DFT results

Compound  Symmetry  Case  Theory  Average nearest-neighbor distance [Å]  Minimum first-shell distance around Ni [Å]  Maximum first-shell Ni–neighbour separation r_max [Å]
PtNiS₂  No. 47  +3% biaxial strain in (001), no Poisson relaxation  DFT (PBEsol)  2.241  2.204  2.204